{"formula": "V3PtB4", "sg": "Pmmm, orthorhombic", "xc": "PET-OMAD-S (machine-learned potential)", "lowest Γ-point phonon frequency excluding acoustic modes (imaginary reported as negative) [1/cm]": 115.0}